Calculated properties

When the tetragonal BaWO4(112)/rhombohedral Bi2Se3(0001) interface is calculated with r2SCAN+rVV10, the W_sep is 0.410 J/m^2, the shortest nearest-neighbour distance across the interface is 2.29 Å and the interfacial dipole shift is -0.403 eV. We ran r2SCAN+rVV10 with HSE06 band edges on a fluorite-type NiSi2(110) contact on trigonal Mg3Nb6O11(11-20) (remark: this method failed a lab check: a barrier's change between two metals on one substrate) and found that its n-type SBH is 0.508 eV and its p-type SBH is 0.673 eV. When P-4m2 InGaP2(001) [zincblende (100)] on Cmcm AgCuS(010) is calculated with r2SCAN+rVV10 with HSE06 band edges, the VBO (InGaP2 − AgCuS) is 0.289 eV and the CBO (InGaP2 − AgCuS) is 0.941 eV. We ran r2SCAN with hybrid band edges on amorphous Ca0.5La0.5O0.76N0.33 on 4H-SiC (remark: a learned potential made the glass; this method failed a lab check: barrier for electrons) and found that its electron injection barrier is -1.02 eV.